Q: What does PBEsol on r2SCAN geometries give for La migration by the vacancy mechanism in Nb2N (P-31m) (on Nb's site, paired with a vacancy of Nb) (remark: not checked against measurements)?
A: The solute–vacancy binding energy (positive = attractive) is 1.18 eV.

Task: estimate the r2SCAN + T-matrix and Boltzmann transport result for V_O in indium gallium zinc oxide (R3m) (ordered model, O site with 1 Ga and 3 Zn neighbors, q = +2, defect density 1e20 cm⁻³, without phonon-carrier scattering) (remark: this method missed its lab check on dopants that give free carriers; the defect's scattering is probably a little low; the real, disordered material conducts heat much less well; a lower structure may have been missed; this charge state may not be the stable one).
Answer: lattice contribution to the thermal conductivity in the c direction at room temperature 13.9 W/m-K

Q: What does DFT (r2SCAN) give for a Zn atom (bonded to 4 O; to 3 O without the defect; 2.37 Å from the defect) at interstitial H (charge -1; as a hydroxyl; nearest metals Zn at 2.2 Å, Zn at 2.3 Å, Zn at 2.4 Å, Zn at 2.4 Å and Zn at 2.5 Å) in indium zinc oxide (amorphous, 1 In per 5 Zn) (remark: not checked against measurements; a learned potential made the glass; metals trap two of the electrons, and in HSE06 such forms are almost never as stable as charge +1; includes a lasting rearrangement of the glass; without the cell's charged background, about 0.2 eV higher per unit of positive charge; with the core hole its sign may differ)?
A: The initial-state ΔBE(Zn 1s) vs. the Zn mean in the defect-free film is 0.06 eV and the initial-state Zn 1s core-level binding energy shift relative to the same atom in the defect-free structure is -0.71 eV.

Q: What does rev-vdW-DF2 give for an ordered monolayer of the phosphonic acid C12H27O3P (R-PO(OH)2 → RPO3H* + ½ H2, R = dodecyl) on clean Al(111) (areal density 3.63 nm⁻², 1-molecule supercell) (remark: this kind of calculation missed its lab check)?
A: The monolayer height, measured from the uncoated surface's highest atom to the molecules' highest atom with H omitted is 12.8 Å.

Q: What does r2SCAN+rVV10 give for a zero-bias (short-circuit) wurtzite GaN(0001) capacitor with two VO2-terminated SrVO3(001) contacts (film thickness 8 cation planes, cubic perovskite SrVO3 electrodes strained to the film, sharp interfaces, single domain) (remark: this method missed its lab check; an electrode reconstructed; sensitive to spin; a band edge is near the Fermi level in r2SCAN+rVV10, so carriers may spill into the film; includes any change in the interface's bonding)?
A: The ferroelectric modulation of the electron barrier height (polarisation away from minus towards the electrode) is 1.58 eV and the λ_eff of the electrode/film interface is 0.056 Å.

Task: estimate the r2SCAN-D4//ωB97X-D3(BJ) result for the HfFI3···HF precursor complex on the gas-phase protolysis pathway to HfF2I2 + HI (singlet spin state) (remark: not checked against measurements).
Answer: enthalpy change from the free reactants at 298 K -32.5 kJ mol⁻¹

Task: estimate the DFT (r2SCAN) result for C on La's site in hexagonal La2O3 (P-3m1) (net spin 0 μB at charge -1 and 1 μB at charge -2, in a metastable form at charge -1) (remark: it has rearranged away from the named sites; one charge is never the lowest (negative U); the same atoms are lower as another defect; from an extrapolated curve; such values missed their lab check).
Answer: Franck–Condon relaxation energy in charge state -2 after a vertical transition from charge state -1 1.03 eV and Huang–Rhys factor on the q = -2 potential energy surface, starting from the q = -1 structure 29

Q: What does DFT-PBEsol give for diffusion of the Ni vacancy along the coincidence interface of NiAl(110) with N-terminated wurtzite AlN(000-1) (8:11 coincidence cell, rotation angle 12.4°, AlN strained by 3.7% and -2.7%) (remark: the same calculation in r2SCAN missed its lab check; an idealized interface)?
A: The segregation energy of the defect from the NiAl lattice interior (negative = trapped at the boundary) is -1.04 eV.

Q: What does r2SCAN+rVV10 give for anatase-phase TiO2 in which 1 La and 1 Sb replace Ti atoms in a cell of 16 formula units (space group P1, fully optimized lattice, most stable atomic arrangement found) (remark: not checked against measurements; functionals give different space groups)?
A: The largest oxygen shift from the ideal position is 0.80 Å.

Q: What does r2SCAN ΔSCF on r2SCAN+rVV10 geometries give for an O atom (in HOZn; bonded to H and Zn, and to Hf of the surface) of the adsorbed product of the step O-ZnEt* + H2O → O-Zn(OH)* + C2H6 (earlier: ZnEt2 binds at O-H and loses Et as C2H6) on hydroxylated monoclinic HfO2(-111), with 2.3 terminal OH and 2.3 bridging OH per nm² (coverage 0.76 per nm²) (remark: not checked against measurements; the product may have lower forms)?
A: The ΔBE(O 1s) vs. gas-phase H2O (reference O bonded to 2 H) is -3.08 eV, the initial-state contribution to the oxygen 1s chemical shift from oxygen with 2 bonded hydrogen neighbours in H2O vapour is 0.15 eV and the screening contribution to the O 1s binding energy shift with respect to O bound to 2 H atoms in gaseous H2O is -3.23 eV.

Q: What does RPBE//rev-vdW-DF2 give for the reaction Rh(cod)(Cp)* → Rh(cod)* + (Cp)* on Rh(211) precovered with 7.3 CO per nm² (1.78 nm² cell, cod: 1,5-cyclooctadiene)?
A: The transition-state energy referenced to the vapour-phase reactant is 2.55 eV and the ΔΔE_TS (covered − clean, each vs. gas phase) is 2.27 eV.

Q: What does PBE0-D3(BJ)/SMD//B3LYP-D4 give for the rupture of the Si–N linkage upon OH⁻ attack on Si(NH2)2(OH)–NHSiH3 (a molecular model of silicon nitride) in aqueous media (4 additional explicit water molecules, 1 M etchant, associative mechanism) (remark: this method missed its lab check; in ωB97M-V/SMD it lies below a neighboring minimum, so is no barrier from that side)?
A: The free energy of the third activated complex (H transfer) relative to the sum of the individual reactant free energies at 25 °C is 38.0 kJ mol⁻¹, the TS4 Gibbs energy ΔG referenced to the separate reactants at 25 °C (transfer of hydrogen) is 36.6 kJ mol⁻¹ and the Gibbs free energy of TS5 (H transfer) relative to the separated reactants at 25 °C is 26.3 kJ mol⁻¹.

Q: What does PBEsol + Kubo-Greenwood give for chemical (antisite) disorder in cobalt monosilicide (P2_13) (long-range order 0.90, with 1 for full order and 0 for random, initialized ferromagnetically, frozen ions, averaged over crystal directions) (remark: not checked against measurements; unreliable and perhaps mostly an artifact, as the method gives even the perfect crystal a sizable resistivity; the host has few or slow carriers, so it may be off severalfold)?
A: The single-spin-channel residual resistivity ρ0 (spin parallel to the initial magnetisation) is 740 μΩ-cm and the single-spin-channel residual resistivity ρ0 (spin antiparallel to the initial magnetisation) is 650 μΩ-cm.

Task: estimate the harmonic transition-state theory on optB88-vdW//rev-vdW-DF2 result for the reaction SiClN(C(CH3)(NCH(CH3)2))(CH(CH3)2)* → SiN(C(CH3)(NCH(CH3)2))(CH(CH3)2)* + Cl* on Ni/Si-terminated NiSi(010) (axes b < a < c) (remark: the same calculation in rev-vdW-DF2 missed its lab check on barriers; the surface itself rearranges).
Answer: log10 of the site-normalized backward rate constant in s⁻¹ at unit coverages, 300 °C 4.1

Task: estimate the rev-vdW-DF2 result for an ordered monolayer of C6H6O (R-OH → RO* + H*, R = phenyl, H* on a surface anion) on pristine α-Al2O3(1-102) (areal density 2.74 nm⁻², 2-molecule supercell).
Answer: average number of molecule–surface bonds 1.5 per molecule, bond length ⟨r(O_mol–Al_surf)⟩ 1.84 Å and distance from the adsorbed molecule's C to the surface Al it is bonded to 2.35 Å

Q: What does LAK ΔSCF on r2SCAN geometries give for the O atom (of those within 4 Å) whose 1s level changes most at an O vacancy holding one H (charge +1) in amorphous mixed oxide of indium, gallium and zinc in the atomic proportions 10:1:1 (remark: not checked against measurements; a learned potential made the glass; some sites aren't minima in HSE06)?
A: The 1σ of the O 1s CLS (N = 21 sites) is 0.35 eV.

Q: What does r2SCAN+rVV10 give for a bilayer of GaSe-type GaInSe2 (Se-Ga-In-Se from the bottom) on SnSe2 sliding from AbC AbbA to AbC BccB stacking (sites lettered from the bottom, anions in capitals, strained to a common lattice) (remark: not checked against measurements)?
A: The lattice parameter a is 3.844 Å, the biaxial lattice strain on SnSe2 is 0.74 %, the biaxial strain of the GaSe-type GaInSe2 (Se-Ga-In-Se from the bottom) layer is -0.74 %, the magnitude of the electrostatic potential step across a lone GaSe-type GaInSe2 layer on this lattice is 0.282 V, the change in the vacuum-to-vacuum electric potential difference, top minus bottom is 16.0 mV and the switchable 2D polarisation (half the magnitude of the change in vertical dipole per unit area) is 0.071 pC/m.

Q: What does hybrid DFT (HSE06) give for a substitutional W impurity at the Ge site in tetragonal germania (remark: a further charge may be stable)?
A: The highest stable charge state is 2 e and the lowest thermodynamically stable charge state is 0.00 e.

Q: What does RPBE//r2SCAN+rVV10 give for the etch step (*N)2(*NH)Si(CH3) + HF(g) + H2O(g) → (*N)2SiF(CH3)···*NH2 + H2O(g) (HF adding across the Si-N back bond (to *NH), with H2O as the proton's relay) on β-Si3N4(0001) with 6.0 NH2 and 6.0 NH per nm² (1.50 nm² cell) (remark: not checked against measurements; a better way to the gas may need less)?
A: The E_des of the gaseous product is 0.19 eV.

Q: What does r2SCAN+rVV10 give for layered hexagonal (held flat) Al0.75Sc0.25N with P on 4.17% of the anion sites (stress-free, one quasi-random Al36Sc12P2N46 cell) (remark: not checked against measurements)?
A: The unit-cell parameter a is 3.418 Å and the c-axis lattice parameter is 4.336 Å.

Task: estimate the DFT (r2SCAN) result for an O atom (bonded to 1 Ga and 3 Zn; 2.79 Å from the defect) at an O vacancy (charge 0; the missing O was bonded to 4 Zn; nearest metals Zn at 1.5 Å, Zn at 1.7 Å, Zn at 2.4 Å, Zn at 2.9 Å and Zn at 3.0 Å) in gallium zinc oxide (amorphous, 1 Ga per 5 Zn) (remark: not checked against measurements; a learned potential made the glass; includes a lasting rearrangement of the glass; with the core hole its sign may differ).
Answer: initial-state ΔBE(O 1s) vs. the O mean in the defect-free film 0.43 eV and initial-state O 1s core-level binding energy shift relative to the same atom in the defect-free structure 0.13 eV

Q: What does HSE06 on r2SCAN geometries give for an O atom (bonded to 1 In and 2 Ga; 3.63 Å from the defect) at interstitial H (charge +1; as a hydroxyl; nearest metals Ga at 2.3 Å, Ga at 2.4 Å, In at 2.8 Å, Ga at 3.0 Å and Ga at 3.0 Å) in indium gallium oxide (amorphous, 1 In per 2 Ga) (remark: such values missed their lab check; a learned potential made the glass)?
A: The ¹⁷O quadrupole coupling C_Q (eQV_zz/h) is 4.10 MHz.

Q: What does DD-PBE0 on HSE06 geometries give for the complex formed by a substitutional Sc impurity at the Al site and a substitutional Si impurity at the Al site in w-aluminum nitride (charge 0, spin 1/2, about C1 symmetry, nucleus: Sc with 4 N at 2.05 to 2.13 Å, part of the defect and with the most spin) (remark: transition-metal guests' couplings missed their lab check; the orbital term is left out, and may be large)?
A: The scandium-45 isotropic hyperfine constant is 70.3 MHz and the axial anisotropic part b of the scandium-45 hyperfine tensor (A∥ = a + 2b) is 35.8 MHz.

Task: estimate the harmonic transition-state theory on optB88-vdW//rev-vdW-DF2 result for scission of SiH3N(CH3)2* into N(CH3)2* and SiH3* on Si-terminated WSi2 (112) in its tetragonal form, precovered with 14.5 F atoms per nm² (slab area 1.24 × 10⁻¹⁴ cm² per cell) (remark: the same calculation in rev-vdW-DF2 missed its lab check on clean surfaces' barriers; the surface itself rearranges; the layer rearranges into a higher form than its reference, and a lower one may exist; the layer has a lower arrangement that the search missed; the barrier may be too high, as the path starts above the reactants' lowest state; may include a further rebuilding of the surface; may be too fast, as any rise to the separated fragments isn't counted).
Answer: log10 of the forward rate coefficient in s⁻¹ at 200 °C -15.0, log10 of the forward rate coefficient in s⁻¹ at 300 °C -10.0 and log10 of the forward rate coefficient in s⁻¹ at 400 °C -6.5